First-principles data

## SrZn2 in P6_3/mmc, No. 194, Cd atom occupying a Zn lattice site (6-fold site), 1 in 24
DFT (PBEsol) results
density of electronic states g(E) within roughly 0.4 eV on either side of the Fermi level: 0.526 states/eV per atom

## ScNiAl5 in P4/mmm, No. 123
hybrid DFT (HSE06) results
density of electronic states g(E) within roughly 0.4 eV on either side of the Fermi level: 0.230 states/eV per atom

## ordered Ta0.125Nb0.875As0.25P0.75 in Cm, No. 8, neutral vacant P site (site 1 of 6), 32-atom cell
r2SCAN+SOC results
density of electronic states g(E) within roughly 0.4 eV on either side of the Fermi level: 0.330 states/eV per atom

## Sn6GeSi5 in Pm, No. 6, neutral antisite Si on the Sn sublattice (site 5 of 6), 24-atom cell
DFT (PBEsol) results
density of electronic states g(E) within roughly 0.4 eV on either side of the Fermi level: 0.089 states/eV per atom